Calculations on Zr(NMe2)4 adsorbed on hydroxylated monoclinic HfO2(001), with 7.6 bridging OH per nm² (coverage 0.95 per nm², intact) with r²SCAN+rVV10 (remark: at best metastable, as a reacted form is lower in r2SCAN+rVV10) yield a min. d(N–Hf), adsorbate N to surface Hf of 2.36 Å, a min. d(Zr–O), adsorbate Zr to surface O of 2.19 Å, a largest change in Zr–N bond distance upon adsorption of 0.320 Å, a largest change in C–N bond distance upon adsorption of 0.029 Å and a largest change in C–H bond distance upon adsorption of -0.011 Å.